crystal, symmetry, system, method, remark, result
bixbyite Y2O3, -, "F-Ge pair (F(O)–Ge(Y)), charge -1, spin 1/2, on the Y site with 6 O at a mean 2.28 Å, about C1 symmetry, nucleus: F with 3 Y at 2.20 to 2.38 Å, part of the defect, 2.93 Å from the atom with the most spin", r2SCAN on HSE06 geometries, in a test radical the isotropic part was over 25% off the all-electron value, isotropic ¹⁹F hyperfine coupling constant -33.8 MHz; anisotropic hf coupling A_aniso of ¹⁹F (A∥ = A_iso + 2A_aniso) -5.09 MHz
monoclinic ZrO2, P21/c, "F on O's site next to interstitial F, charge -1, spin 1/2, on the O site with 3 Zr at a mean 2.09 Å, about C1 symmetry, nucleus: F with 3 Zr at 2.24 to 2.52 Å, 1 F at 2.27 Å and 4 O at 2.36 to 2.54 Å, part of the defect, 2.52 Å from the atom with the most spin", DFT-HSE06, in a test radical the isotropic part was over 25% off the all-electron value, isotropic ¹⁹F hyperfine coupling constant 49.6 MHz; anisotropic hf coupling A_aniso of ¹⁹F (A∥ = A_iso + 2A_aniso) 7.72 MHz
HfZrO4, Pc, "F-Y pair (F(O)–Y(Zr)), polar orthorhombic phase, Hf and Zr in alternate (001) planes, charge +1, spin 1/2, on the O site with 1 Hf and 2 Zr at a mean 2.11 Å, about C1 symmetry, nucleus: F with 1 Hf at 2.17 Å, 1 Y at 2.20 Å, 1 Zr at 2.27 Å and 1 O at 2.41 Å, part of the defect, 3.18 Å from the atom with the most spin", DFT-HSE06, "a lower, rearranged state exists; in a test radical the isotropic part was over 25% off the all-electron value", isotropic ¹⁹F hyperfine coupling constant -0.82 MHz; anisotropic hf coupling A_aniso of ¹⁹F (A∥ = A_iso + 2A_aniso) 1.50 MHz
HfO2, Pca21, "F on O's site next to Sr on Hf's site, charge 0, spin 1/2, on the O site with 3 Hf at a mean 2.10 Å, about C1 symmetry, nucleus: F with 2 Hf at 2.09 to 2.18 Å and 1 Sr at 2.44 Å, part of the defect, 3.4 Å from the atom with the most spin", r2SCAN on HSE06 geometries, this charge is never the stable one; the electron may be partly the host's own; in a test radical the isotropic part was over 25% off the all-electron value, isotropic ¹⁹F hyperfine coupling constant -0.44 MHz; anisotropic hf coupling A_aniso of ¹⁹F (A∥ = A_iso + 2A_aniso) 1.12 MHz
4H-SiC, P6_3mc, "Be-F pair (Be(Si)–F(i)), 4H polytype, charge 0, spin 1/2, on the hexagonal site of Si, about Cs symmetry, nucleus: F with 1 C at 1.48 Å and 1 Be at 1.52 Å, part of the defect, 2.29 Å from the atom with the most spin", DD-PBE0 on HSE06 geometries, -, isotropic ¹⁹F hyperfine coupling constant 454 MHz; anisotropic hf coupling A_aniso of ¹⁹F (A∥ = A_iso + 2A_aniso) 36.3 MHz; atomic spin population (Voronoi partitioning) 0.033 electrons
quartz (SiO2), P3_221, "F-Zr pair (F(O)–Zr(Si)), charge 0, spin 1/2, about C1 symmetry, nucleus: F with 1 Si at 1.69 Å and 1 Zr at 2.24 Å, part of the defect, 2.24 Å from the atom with the most spin", DD-PBE0 on HSE06 geometries, this charge is never the stable one, isotropic ¹⁹F hyperfine coupling constant 528 MHz; anisotropic hf coupling A_aniso of ¹⁹F (A∥ = A_iso + 2A_aniso) 122 MHz; atomic spin population (Voronoi partitioning) 0.105 electrons
alpha-Al2O3, R-3c, "F-F pair (F(O)–F(O)), charge -1, spin 1/2, about C1 symmetry, nucleus: F with 3 Al at 1.83 to 2.11 Å and 1 F at 2.06 Å, part of the defect, 3.01 Å from the atom with the most spin", PBEsol on HSE06 geometries, this charge is never the stable one; in a test radical the isotropic part was over 25% off the all-electron value, isotropic ¹⁹F hyperfine coupling constant -2.12 MHz; anisotropic hf coupling A_aniso of ¹⁹F (A∥ = A_iso + 2A_aniso) 0.80 MHz
bixbyite In2O3, Ia-3, "Zr on In's site next to interstitial F, charge +1, spin 1/2, on the In site with 6 O at a mean 2.19 Å, about C1 symmetry, nucleus: F with 1 Zr at 2.09 Å, 1 In at 2.17 Å and 1 O at 2.23 Å, part of the defect, 2.23 Å from the atom with the most spin", r2SCAN on HSE06 geometries, "a lower, rearranged state exists; in a test radical the isotropic part was over 25% off the all-electron value", isotropic ¹⁹F hyperfine coupling constant 149 MHz; anisotropic hf coupling A_aniso of ¹⁹F (A∥ = A_iso + 2A_aniso) 156 MHz
anatase TiO2, I4_1/amd, "Al-F pair (Al(Ti)–F(O)), charge +1, spin 1/2, about C1 symmetry, nucleus: F with 1 Al at 1.90 Å and 2 Ti at 2.12 to 2.29 Å, part of the defect, 2.6 Å from the atom with the most spin", PBEsol on HSE06 geometries, "a lower, rearranged state exists; in a test radical the isotropic part was over 25% off the all-electron value", isotropic ¹⁹F hyperfine coupling constant 11.8 MHz; anisotropic hf coupling A_aniso of ¹⁹F (A∥ = A_iso + 2A_aniso) 26.0 MHz
wurtzite ZnO, P63mc, "Ag on Zn's site next to F on O's site, charge +1, spin 1/2, about Cs symmetry, nucleus: F with 3 Zn at 2.08 to 2.11 Å, part of the defect, 2.58 Å from the atom with the most spin", r2SCAN on HSE06 geometries, in a test radical the isotropic part was over 25% off the all-electron value, isotropic ¹⁹F hyperfine coupling constant -12.6 MHz; anisotropic hf coupling A_aniso of ¹⁹F (A∥ = A_iso + 2A_aniso) 2.77 MHz
hafnon (HfSiO4), -, "F-P pair (F(O)–P(Si)), charge +1, spin 1/2, about Cs symmetry, nucleus: F with 2 Hf at 2.08 to 2.22 Å and 1 O at 2.38 Å, part of the defect, 2.62 Å from the atom with the most spin", r2SCAN on HSE06 geometries, this charge is never the stable one; in a test radical the isotropic part was over 25% off the all-electron value, isotropic ¹⁹F hyperfine coupling constant 0.58 MHz; anisotropic hf coupling A_aniso of ¹⁹F (A∥ = A_iso + 2A_aniso) 2.07 MHz
monoclinic Ga2O3, -, "F-Ti pair (F(O)–Ti(Ga)), charge +1, spin 1/2, on the O site with 3 Ga at a mean 1.91 Å and the Ga site with 6 O at a mean 2.00 Å, about C1 symmetry, nucleus: F with 1 Ga at 1.93 Å and 1 Ti at 2.14 Å, part of the defect, 2.14 Å from the atom with the most spin", DFT-HSE06, in a test radical the isotropic part was over 25% off the all-electron value, isotropic ¹⁹F hyperfine coupling constant -4.88 MHz; anisotropic hf coupling A_aniso of ¹⁹F (A∥ = A_iso + 2A_aniso) 12.5 MHz
wurtzite GaN, P63mc, "F on N's site next to F on N's site, charge +1, spin 1/2, about C1 symmetry, nucleus: F with 2 Ga at 1.88 to 2.11 Å, part of the defect, 2.91 Å from the atom with the most spin", PBEsol on HSE06 geometries, this charge is never the stable one; in a test radical the isotropic part was over 25% off the all-electron value, isotropic ¹⁹F hyperfine coupling constant 72.0 MHz; anisotropic hf coupling A_aniso of ¹⁹F (A∥ = A_iso + 2A_aniso) 27.0 MHz